## the reaction CH4* → CH3* + H* on Ru(0001)
harmonic transition-state theory on RPBE//rev-vdW-DF2 results
common logarithm of the rate constant of the back reaction in s⁻¹ per site, at 300 °C and unit coverages: 5.9
reactive sticking coefficient at 300 °C (log10): -9.7

## elementary step Al(N(CH₃)₂)Br* → N(CH₃)₂* + AlBr* on Al₃Ta(110) (Al termination)
harmonic transition-state theory on optB88-vdW//rev-vdW-DF2 results
remark: the same calculation in rev-vdW-DF2 missed its lab check on barriers; the surface itself rearranges
common logarithm of the rate constant of the back reaction in s⁻¹ per site, at 300 °C and unit coverages: 8.9

## CH₃C(CH)OH* → CH₃C(C)OH* + H* on Ir(111)
harmonic transition-state theory on rev-vdW-DF2 results
remark: this method missed its lab check on barriers
common logarithm of the rate constant of the back reaction in s⁻¹ per site, at 300 °C and unit coverages: 5.8

## reaction SiH₄* + F* → SiH₃* + HF* on Si-terminated C54-TiSi₂(111)
harmonic transition-state theory on RPBE//rev-vdW-DF2 results
remark: the barrier may be far too high, as the path may not begin at the reactant's lowest pose
common logarithm of the rate constant of the back reaction in s⁻¹ per site, at 300 °C and unit coverages: 3.6

## the reaction cyclo[CH2CH2CH2CH2CH2CH2]* → cyclo[CH2CH2CH2CH2CH2CH]* + H* on Si-terminated TiSi(210) (axes b < c < a)
harmonic transition-state theory on RPBE//rev-vdW-DF2 results
common logarithm of the rate constant of the back reaction in s⁻¹ per site, at 300 °C and unit coverages: 8.3
reactive sticking coefficient at 300 °C (log10): -16.8

## elementary step WO₂Cl₂* + H* → WO₂Cl* + HCl* on W(110)
harmonic transition-state theory on r2SCAN+rVV10//rev-vdW-DF2 results
remark: the same calculation in rev-vdW-DF2 missed its lab check on barriers; probably too high; no saddle, and the path may rise further
common logarithm of the rate constant of the back reaction in s⁻¹ per site, at 300 °C and unit coverages: 9.0

## dissociation of adsorbed BHOC(CH₃)(CHC(CH₃)(O)) into adsorbed BOC(CH₃)(CHC(CH₃)(O)) and an adsorbed H atom on the (111) surface of Rh
harmonic transition-state theory on r2SCAN+rVV10//rev-vdW-DF2 results
remark: the same calculation in rev-vdW-DF2 missed its lab check on barriers; the slab's lower magnetic state isn't used
common logarithm of the rate constant of the back reaction in s⁻¹ per site, at 300 °C and unit coverages: 10.1

## the reaction CNH2* → NH2* + C* on Al/Sc-terminated Al3Sc(111)
harmonic transition-state theory on optB88-vdW//rev-vdW-DF2 results
remark: the same calculation in rev-vdW-DF2 missed its lab check on barriers; an adsorbed atom has sunk below the surface
common logarithm of the rate constant of the back reaction in s⁻¹ per site, at 300 °C and unit coverages: -8.2

## surface dissociation step OSiO* + * → SiO* + O* on Al/Ir-terminated IrAl(110)
harmonic transition-state theory on RPBE//rev-vdW-DF2 results
remark: a pose that displaces a surface atom is lower
common logarithm of the rate constant of the back reaction in s⁻¹ per site, at 300 °C and unit coverages: 5.1

## the reaction SiCl2I2* → SiCl2I* + I* on Si-terminated CoSi2(111)
harmonic transition-state theory on RPBE//rev-vdW-DF2 results
common logarithm of the rate constant of the back reaction in s⁻¹ per site, at 300 °C and unit coverages: -0.2
reactive sticking coefficient at 300 °C (log10): -12.2

## SiH₄* → SiH₃* + H* on the Ni/Si-terminated NiSi(010) surface (lattice parameters b < a < c)
harmonic transition-state theory on RPBE//rev-vdW-DF2 results
remark: a pose with a barely broken bond is lower
common logarithm of the rate constant of the back reaction in s⁻¹ per site, at 300 °C and unit coverages: 7.3

## ring cleavage of cyclo[CCCHCHCH](a) to give CHCHCHCC(a) on PtSi (Si-terminated (011) surface, cell edges b < a < c)
harmonic transition-state theory on rev-vdW-DF2 results
remark: this method missed its lab check on barriers; the surface itself rearranges
log10(k_rev/s⁻¹) at 300 °C: -0.9